1. CaCuZn [No. 51]: r²SCAN Drude plasma frequency 6.29 eV, root mean square (RMS) electron velocity on the Fermi surface 7.94 ×10⁵ m/s, bulk resistivity × electron mean free path 10.4 ×10⁻¹⁶ Ω m², lowest plasma frequency ωp 5.71 eV, largest principal plasma frequency 6.92 eV, ρ0λ along the best axis 8.48 ×10⁻¹⁶ Ω m²
2. NiCoSe4 [No. 10]: r2SCAN+rVV10 Drude plasma frequency 3.74 eV, root mean square (RMS) electron velocity on the Fermi surface 5.41 ×10⁵ m/s, bulk resistivity × electron mean free path 20.3 ×10⁻¹⁶ Ω m², lowest plasma frequency ωp 2.79 eV, largest principal plasma frequency 4.30 eV, ρ0λ along the best axis 15.9 ×10⁻¹⁶ Ω m²
3. SrPd2Al9 [No. 141]: r²SCAN Drude plasma frequency 3.57 eV, root mean square (RMS) electron velocity on the Fermi surface 4.57 ×10⁵ m/s, bulk resistivity × electron mean free path 19.5 ×10⁻¹⁶ Ω m², lowest plasma frequency ωp 2.79 eV, largest principal plasma frequency 4.76 eV, ρ0λ along the best axis 12.5 ×10⁻¹⁶ Ω m²
4. Ce2UTaN6 [P21/c]: r²SCAN Drude plasma frequency 0.48 eV, root mean square (RMS) electron velocity on the Fermi surface 0.51 ×10⁵ m/s, bulk resistivity × electron mean free path 119 ×10⁻¹⁶ Ω m², lowest plasma frequency ωp 0.39 eV, largest principal plasma frequency 0.54 eV, ρ0λ along the best axis 99.3 ×10⁻¹⁶ Ω m²